DFT results

Compound, Case, Theory, Remark, Result
Si(110) with H termination away from the reaction site, "reaction CH3* + H* → CH4(g) (recombinative desorption) at two top atoms that surface each other across a trough (Si-CH3 and Si-H), surface supercell of 1.25 nm²", r²SCAN+rVV10, -, zero-point correction to the activation barrier (from the start of the path) -0.12 eV; zero-point correction to the reaction energy (to the separated products) 0.00 eV
amorphous SiO2 with a surface OH density of 4.1 nm⁻², "etch step (*O)2Si(OH)2 + HCOOH(g) → (*O)Si(OCHO)(OH)2 + *OH (HCOOH breaking the Si-O back bond; once the site has reacted with 1 H2O), surface Si with pre-reaction bonds to O of 1.61, 1.63, 1.63 and 1.63 Å, of which the 1.63 Å one breaks, lateral cell area 1.45 nm²", r²SCAN+rVV10, "one patch of a glass that a learned potential made; one site of one small amorphous model; the surface is metastable, as it has a lower form", zero-point correction to the activation barrier (from the adsorbed state) -0.05 eV; zero-point correction to the transition-state energy (relative to the separated reactants) 0.01 eV; zero-point correction to the adsorption energy before reaction 0.06 eV; zero-point correction to the reaction energy (from the separated reactants to the product) 0.01 eV
clean Si(001)-(2×1), "reaction SnH4(g) → SnH3* + H* (dissociative adsorption) at neighbouring atoms of two dimers in one row (bare Ge and bare Ge), surface supercell of 2.36 nm²", r²SCAN+rVV10, -, zero-point correction to the activation barrier (from the adsorbed state) -0.02 eV; zero-point correction to the transition-state energy (relative to the separated reactants) 0.01 eV; zero-point correction to the adsorption energy before reaction 0.03 eV
"NH2/NH-terminated β-Si3N4(0001) (6.0 NH2 nm⁻², 6.0 NH nm⁻²)", "reaction N-H* + MoF6 → N-MoF5* + HF (first ligand exchange), surface supercell of 1.50 nm²", r²SCAN+rVV10, -, zero-point correction to the activation barrier (from the adsorbed state) -0.15 eV; zero-point correction to the transition-state energy (relative to the separated reactants) -0.10 eV; zero-point correction to the adsorption energy before reaction 0.05 eV